Simulation summary

r2SCAN+U gives tetragonal GaMnMgO4 in P4122, No. 91 a slope of E_g versus pressure of -4.0 meV/GPa, a computed derivative of the band gap with respect to ln V of 0.71 eV, a computed logarithmic volume derivative of the minimum direct bandgap of 0.56 eV, a d ln M/d ln V of 0.22 and a bulk modulus B of 178 GPa.